Crystal, Space group, System, Theory, Remark, Result
monoclinic HfO2, P2_1/c, "O_i center, charge 0, on the O site with 3 Hf at 2.04 to 2.14 Å, atom: Hf with 8 O at 2.07 to 2.29 Å, 2.2 Å from the defect", r2SCAN ΔSCF, "such values missed their lab check, which had only other elements; the frozen core may make Hf's shifts 10 to 20% too large", Hf 4f core-level shift (CLS) referenced to the ideal bulk crystal 0.26 eV; initial-state contribution to the Hf 4f core-level shift relative to the perfect crystal 0.30 eV; final-state contribution to the Hf 4f core-level shift relative to the perfect crystal -0.04 eV
monoclinic HfO2(001) on amorphous SiO2, -, Hf atom (bonded to 6 O at 1.91 to 2.19 Å; 1.7 Å into the monoclinic HfO2 from the interface) in a stack, PBEsol ΔSCF on HSE06 geometries, atoms' shifts narrowly missed their lab check; one small model of the interface; the frozen core made Hf's shifts 21% too large in test molecules, Hf 4f core-level shift relative to the mean binding energy inside the monoclinic HfO2 -0.31 eV; initial-state part of the Hf 4f shift (relative to the mean line inside the monoclinic HfO2) -0.49 eV; final-state (screening) part of the Hf 4f shift (relative to the mean line inside the monoclinic HfO2) 0.18 eV